When Ta2Nb2As3P5 [P1] is calculated with DFT-r2SCAN, the average bond length from P to its 6 closest atoms is 2.649 angstrom.
When orthorhombic As1 La2 N2 Ni4 P1 [Amm2] is calculated with DFT-r2SCAN, the average bond length from P to its 6 closest atoms is 2.309 angstrom.
We ran DFT-PBEsol on orthorhombic As1 C4 P1 Se2 Sn8 [Imm2] and found that its average bond length from P to its 6 closest atoms is 2.733 angstrom.
We ran DFT-r2SCAN on monoclinic As3 Hf2 P3 Y4 [Cm] and found that its average bond length from P to its 6 closest atoms is 2.781 angstrom and its average bond length from As to its 6 closest atoms is 2.808 angstrom.
When triclinic As1 Nb2 P7 Ta2 [P1] is calculated with DFT-r2SCAN, the average bond length from P to its 6 closest atoms is 2.626 angstrom.
We ran DFT-r2SCAN on orthorhombic As2 P1 S1 Sc4 [Imma] and found that its average bond length from P to its 6 closest atoms is 2.686 angstrom.
When monoclinic As2 La5 P2 Sb1 [C2/m] is calculated with DFT-PBEsol, the average bond length from P to its 6 closest atoms is 3.020 angstrom and the average bond length from As to its 6 closest atoms is 3.058 angstrom.